Simulation summary

| crystal | case | theory | remark | result |
|---|---|---|---|---|
| amorphous InGaZnO4 of low density (5.24 g/cm³) | In atom (bonded to 5 O; 3.69 Å from the defect) at interstitial H (charge -1; as H on metal; nearest metals Ga at 1.6 Å, Ga at 1.8 Å, Ga at 2.6 Å, Zn at 2.7 Å and Zn at 3.4 Å) | HSE06 on r2SCAN geometries | such values missed their lab check, which had only other elements; a learned potential made the glass; usually not the lowest form at this charge | quadrupole coupling C_Q of ¹¹⁵In -269 MHz |
| amorphous ternary oxide containing indium and gallium in a mole ratio of 1 to 5 | In atom (bonded to 5 O; 3.08 Å from the defect) at an O vacancy (charge 0; the missing O was bonded to 3 Ga; nearest metals Ga at 1.5 Å, Ga at 1.6 Å, Ga at 2.3 Å, In at 3.1 Å and Ga at 3.4 Å) | r2SCAN | such values missed their lab check, which had only other elements; a learned potential made the glass | quadrupole coupling C_Q of ¹¹⁵In -192 MHz; field-gradient asymmetry η 0.76 |
| amorphous ternary oxide containing indium and gallium in a mole ratio of 1 to 1 | In atom (bonded to 5 O at 2.08 to 2.23 Å), defect-free, quenched sample 2 | HSE06 on r2SCAN geometries | such values missed their lab check, which had only other elements; a learned potential made the glass | quadrupole coupling C_Q of ¹¹⁵In -240 MHz |
| amorphous In-Ga oxide (In:Ga = 3:1) | In atom (bonded to 5 O; 3.73 Å from the defect) at an O vacancy holding one H (charge +1; as H on metal; the missing O was bonded to 3 In and 1 Ga; nearest metals In at 2.0 Å, In at 2.2 Å, In at 2.3 Å, Ga at 2.9 Å and In at 3.7 Å) | r2SCAN | such values missed their lab check, which had only other elements; a learned potential made the glass | quadrupole coupling C_Q of ¹¹⁵In 324 MHz; field-gradient asymmetry η 0.18 |
| non-crystalline In–Ga–Zn oxide with [In]:[Ga]:[Zn] = 5:1:3 | In atom (bonded to 5 O at 2.08 to 2.24 Å) (the lower in coupling of 2 such), defect-free, quenched sample 2 | r2SCAN with semicore states | such values missed their lab check, which had only other elements; a learned potential made the glass; the sign means little, as η is near 1 | quadrupole coupling C_Q of ¹¹⁵In -291 MHz |
| non-crystalline In–Ga–Zn oxide with [In]:[Ga]:[Zn] = 4:1:1 | In atom (bonded to 5 O; to 6 O without the defect; 2.36 Å from the defect) at an O vacancy (charge +2; the missing O was bonded to 3 In and 1 Zn; nearest metals In at 2.4 Å, In at 2.4 Å, In at 2.5 Å, Zn at 2.5 Å and Zn at 3.2 Å) | LAK on r2SCAN geometries | such values missed their lab check, which had only other elements; a learned potential made the glass | quadrupole coupling C_Q of ¹¹⁵In 279 MHz |
| non-crystalline In–Ga–Zn oxide with [In]:[Ga]:[Zn] = 4:2:3 | In atom (bonded to 4 O at 2.04 to 2.10 Å), defect-free, quenched sample 6 | LAK on r2SCAN geometries | such values missed their lab check, which had only other elements; a learned potential made the glass | quadrupole coupling C_Q of ¹¹⁵In 168 MHz |
| non-crystalline In–Ga–Zn oxide with [In]:[Ga]:[Zn] = 10:1:1 | In atom (neighbours O at 2.07, 2.09, 2.12, 2.18 and 2.22 Å; nearest metal Zn at 3.30 Å; 2.28 Å from the defect) at an O vacancy (charge +2; the missing O was bonded to 3 In and 1 Zn; nearest metals Zn at 2.1 Å, In at 2.2 Å, In at 2.3 Å, In at 2.3 Å and Ga at 3.4 Å) | r2SCAN | such values missed their lab check, which had only other elements; a learned potential made the glass | quadrupole coupling C_Q of ¹¹⁵In 253 MHz; field-gradient asymmetry η 0.51 |
| amorphous ternary oxide containing indium and zinc in a mole ratio of 1 to 3 | In atom (bonded to 5 O; 3.04 Å from the defect) at interstitial H (charge -1; as H on metal; nearest metals Zn at 1.7 Å, Zn at 1.7 Å, In at 2.6 Å, Zn at 2.8 Å and Zn at 3.0 Å) | HSE06 on r2SCAN geometries | such values missed their lab check, which had only other elements; a learned potential made the glass; usually not the lowest form at this charge; includes a lasting rearrangement of the glass | quadrupole coupling C_Q of ¹¹⁵In -332 MHz |
| non-crystalline In–Ga–Zn oxide with [In]:[Ga]:[Zn] = 5:1:6 | In atom (bonded to 6 O at 2.11 to 2.32 Å), defect-free, quenched sample 4 | r2SCAN | such values missed their lab check, which had only other elements; a learned potential made the glass | quadrupole coupling C_Q of ¹¹⁵In -198 MHz; field-gradient asymmetry η 0.85 |
| non-crystalline In–Ga–Zn oxide with [In]:[Ga]:[Zn] = 1:3:6 | In atom (with a share of the trapped electrons; neighbours O at 2.11, 2.24, 2.30 and 2.32 Å; nearest metal Zn at 2.89 Å; 1.76 Å from the defect) at an O vacancy (charge 0; the missing O was bonded to 1 In, 1 Ga and 1 Zn; nearest metals Ga at 1.7 Å, In at 1.8 Å, Zn at 2.5 Å, Zn at 3.3 Å and Zn at 3.5 Å) | LAK on r2SCAN geometries | such values missed their lab check, which had only other elements; a learned potential made the glass | quadrupole coupling C_Q of ¹¹⁵In -239 MHz; field-gradient asymmetry η 0.23 |
| non-crystalline In–Ga–Zn oxide with [In]:[Ga]:[Zn] = 1:2:1 | In atom (with a share of the trapped electrons; neighbours O at 2.12, 2.12, 2.17 and 2.31 Å; nearest metal Ga at 2.56 Å; 1.72 Å from the defect) at an O vacancy (charge 0; the missing O was bonded to 1 In, 2 Ga and 1 Zn; nearest metals Ga at 1.6 Å, In at 1.7 Å, Ga at 2.1 Å, Zn at 2.5 Å and Zn at 3.6 Å) | HSE06 on r2SCAN geometries | such values missed their lab check, which had only other elements; a learned potential made the glass | quadrupole coupling C_Q of ¹¹⁵In -232 MHz; field-gradient asymmetry η 0.80 |